At the rev-vdW-DF2 level, Pb₄S₄SnTe (space group R3m, no. 160) shows a calculated Eg (direct) of 0.434 eV.